PBEsol run on HfZrMoRh (P4mm), at 6 GPa (remark: without LO-TO splitting) finished: highest zone-center phonon frequency = 225 cm-1
r2SCAN run on orthorhombic Ti3Sn (Cmcm) finished: density of states within about 0.2 eV of the Fermi level = 1.044 states/eV per atom
vdW-DF2 run on trigonal TlGeSbCl6 (P312) (remark: doubtful: it relaxed to a cell whose proportions differ from the given one's by over 8%) finished: volume = 32 Å³/atom
HSE06 run on monoclinic ZrSiP2 (Pm) finished: formation energy = -0.9 eV/atom
r2SCAN run on PbTe (P63/mmc) finished: calculated smallest direct gap = 0.481 eV; vs observed: PbTe (rocksalt, Fm-3m): smallest direct gap = 0.32 eV (300 K, direct)
PBEsol run on tetragonal K2TeBr4I2 (I4/m), under biaxial strain of -3% in the (001) plane finished: volume = 34 Å³/atom
LAK run on rhombohedral ScBN2 (R3m) (remark: doubtful: it includes the strain energy of another functional's geometry) finished: formation energy = -0.8 eV/atom
PBEsol run on tetragonal MoCuAl2 (P4/mmm) finished: volume = 14 Å³/atom
HSE06 run on triclinic ordered Ba2SiSe0.5S3.5 (P1) finished: calculated smallest direct gap = 3.873 eV
N12 run on tetragonal AuInSn2 (P4/mmm) finished: elastic constant C44 = 20.51 GPa, Poisson's ratio (Hill average) = 0.394, longitudinal speed of sound in a polycrystal = 2.812 km/s, transverse speed of sound in a polycrystal = 1.178 km/s, elastic Debye temperature = 138.2 K
r2SCAN run on rhombohedral mercuric silicofluoride (R-3) finished: mean electron effective mass = 0.68 m_e
PBEsol run on orthorhombic ordered In0.5Ga0.5As0.25P0.75 (Pmm2) (remark: without LO-TO splitting) finished: highest zone-center phonon frequency = 347 cm-1